When Fe<sub>2</sub>Nb<sub>4</sub>O<sub>13</sub> [C2/m, #12] is calculated with HSE06, the largest atomic moment is 3.72 μB, the magnetisation is 0.00 T and the lead of parallel spins over the best other order is -208 meV per magnetic atom.
We ran r2SCAN+U+rVV10 on FeNbO<sub>2</sub>F<sub>4</sub> [P3m1, #156] and found that its largest atomic moment is 4.09 μB, its magnetisation is 0.00 T and its lead of parallel spins over the best other order is -62 meV per magnetic atom.
We ran HSE06 on La<sub>4</sub>Tc<sub>3</sub>O<sub>12</sub> [R-3, #148] and found that its largest atomic moment is 1.64 μB, its magnetisation is 0.00 T and its lead of parallel spins over the best other order is -116 meV per magnetic atom.
We ran r²SCAN on NaCa2Se [R-3m] and found that its largest atomic moment is 0.05 μB, its magnetisation is 0.01 T and its size of the spin polarisation at Fermi level is 3 %.